Calculated properties

crystal; symmetry; system; theory; calculated band gap [eV]; measured
HfFeIr2Co2AlGa; Pm; 2 + 2 superlattice; HSEsol; 0.00; -
α-VIr; #65; -; DFT-HSE06; 0.00; -
ordered GaSb₀.₅As₀.₅; #156; 4 + 4 superlattice; DFT-HSE06; 0.00; GaSb0.5As0.5 (alloy, F-43m): band gap 0.81 eV
Zr₈NiPtAl₂; #89; -; HSE03; 0.00; -